Q: What does r2SCAN+D4 give for a (111)-oriented surface of Ag3In8Zn [Pm-3m] (7.5 Å thick film)?
A: The calculated band-gap energy is 0.0 eV.

Task: estimate the HSE06 result for the (100) surface of IrRh [Pmmn] (12.1 Å film).
Answer: calculated band-gap energy 0.0 eV

Q: What does BLYP give for a (100)-oriented surface of CrB-type zirconium monosilicide (5.6 Å thick film)?
A: The calculated band-gap energy is 0.0 eV.
Measurements on bulk ZrSi (phase not stated) find a band gap of 0 eV (metallic, no gap).

Q: What does vdW-DF give for a (11-20)-oriented surface of AlAs2B3P2 [P3m1] (8.4 Å thick film)?
A: The calculated band-gap energy is 0.5 eV.